Simulation summary

We ran DFT (r2SCAN) on the F–Zn complex (FO–ZnAl) in corundum (Al$_2$O$_3$) (charge 0, atom: Al with 5 O at 1.84 to 1.95 Å and 1 F at 1.89 Å, 1.9 Å from the defect) and found that its Bader charge of Al (ground state) is 2.53 e and its change in the Bader charge of Al (from the perfect crystal) is 0.01 e.